## Si(100)-(2×1) surface made up of H–Si–Si–OH dimers with all OH groups on one side of the row, band of the Hf-N stretch of N bonded to two C and Hf (mixed with the rock of CH3 bonded to N; 3 modes per cell) at the reacting site after the step O-H* + Hf(NEtMe)4 → O-Hf(NEtMe)3* + HNEtMe, slab model with a cell area of 1.2 nm²
rev-vdW-DF2 results
remark: the product may have lower forms
harmonic wavenumber (intensity-weighted mean): 541 cm-1

## baddeleyite-type HfO2, H–Al complex (H_i–Al_Hf), charge -2, C1 symmetry, local vibrational mode: the highest of 3
RPBE at r2SCAN's lattice results
harmonic wavenumber: 1389 cm-1

## NH2/NH-terminated β-Si3N4(0001) (6.0 NH2 nm⁻², 6.0 NH nm⁻²), band of the antisymmetric Si-N stretch of NH bonded to two Si (one mode per cell) at the reacting site after the step N-H* + SiH2I2 → N-SiH2I* + HI, slab model with a cell area of 1.5 nm²
r2SCAN+rVV10 results
remark: such values missed their lab check in r2SCAN+rVV10; the product may have lower forms
harmonic wavenumber: 992 cm-1

## α-cristobalite SiO2(101) with 4.9 single silanols per nm², band of the O-H stretch of OH bonded to Hf and Si (one mode per cell) at the reacting site before the step Hf-O-H* + HfCl4 → Hf-O-HfCl3* + HCl (earlier: HfCl4 binds at O-H and loses Cl as HCl, then H2O replaces the grafted group's Cl with OH, releasing HCl (three times)), 1.6 nm² cell
PBEsol results
remark: such values missed their lab check in r2SCAN+rVV10
harmonic wavenumber: 3541 cm-1

## Ge(100)-(2×1), with one OH and one H on each dimer, and every OH on the same side of the row, band of the bend of OH bonded to Ge (4 modes per cell) at the reacting site before the step O-H* + SiMe3(NMe2) → O-SiMe3* + HNMe2, 1.3 nm² cell
PBEsol results
harmonic wavenumber (intensity-weighted mean): 919 cm-1